{"formula": "SrBaSeSO8", "sg": "#156", "case": "+1% (10-10) biaxial strain", "xc": "r2SCAN", "remark": "without LO-TO splitting", "highest-frequency Γ mode without LO–TO splitting [1/cm]": 1157}
{"formula": "TlNbO4", "sg": "P2/c", "xc": "vdW-DF2", "cell volume per atom [Å³/atom]": 14}
{"formula": "Ga3TeSe2", "sg": "#8", "case": "+0.5% (001) biaxial strain", "xc": "r²SCAN+D3(BJ)", "cell volume per atom [Å³/atom]": 27}
{"formula": "Pt3NbTa", "sg": "#63", "xc": "WC", "cell volume per atom [Å³/atom]": 16}
{"formula": "YLa3S6", "sg": "#156", "case": "-1% (11-20) biaxial strain", "xc": "PBEsol", "E(ε) − E(0) [meV/atom]": 1.009, "direction-averaged in-plane stress σip (positive for tension) [GPa]": -0.664}
{"formula": "Bi3Sn4In4Sb", "sg": "#215", "xc": "LDA", "calculated band-gap energy [eV]": 0.0}
{"formula": "Rb2Na2SeTe", "sg": "P4mm", "xc": "TASK", "remark": "doubtful", "mh* (harmonic average over directions) [m₀]": 1.396}
{"formula": "Mo4W3Ta", "sg": "#47", "xc": "EAM (force field)", "remark": "without LO-TO splitting", "highest-frequency Γ mode without LO–TO splitting [1/cm]": 263}
{"formula": "NbTiSe4", "sg": "#10", "xc": "r²SCAN+D3(BJ)", "cell volume per atom [Å³/atom]": 22}
{"formula": "SnPtPd2", "sg": "#123", "xc": "r2SCAN", "formation enthalpy [eV per atom]": -0.5}
{"formula": "LiPdH", "sg": "P4/mmm", "xc": "r2SCAN", "formation enthalpy [eV per atom]": -0.4}
{"formula": "PtRh2Ru", "sg": "#119", "case": "uniaxial ε_[001] = +1.5%, ε⊥ = 0", "xc": "PBEsol", "frequency of the lowest Γ-point optical mode (negative values denote imaginary frequencies) [1/cm]": 156.4}
{"formula": "Ta2Te", "sg": "#129", "xc": "r²SCAN+D3(BJ)", "remark": "without LO-TO splitting", "highest-frequency Γ mode without LO–TO splitting [1/cm]": 185}
{"formula": "VTa2C3", "sg": "#129", "xc": "WC", "density of states within about 0.4 eV of the Fermi energy [states/eV per atom]": 0.432}
{"formula": "TiZrHfBa3O9", "sg": "#156", "case": "+2% (0001) biaxial strain", "xc": "HSE06", "calculated minimum direct energy gap [eV]": 4.096, "E(ε) − E(0) [meV/atom]": 11.79, "direction-averaged in-plane stress σip (positive for tension) [GPa]": 6.634}
{"formula": "Ag2Mg2Ca", "sg": "#139", "case": "+2% (100) biaxial strain", "xc": "PET-OMat-S (machine-learned potential)", "frequency of the lowest Γ-point optical mode (negative values denote imaginary frequencies) [1/cm]": 74.56}